TiSiO4 (titanium orthosilicate) (Cmmm, no. 65) by mBJ → hole mass (harmonic mean over directions) 2.018 m_e
SnSiO4 (Cmmm) by rigid-ion Morse (force field) → bulk modulus 259 GPa